## Cu2In2STe3 (C2)
HISS+SOC results
computed energy band gap: 1.30 eV

## platinum zinc germanide PtZn2Ge (P63/mmc)
HSE06 hybrid DFT results
lowest q = 0 optical phonon frequency ν_opt (minus sign if imaginary): 43.99 cm-1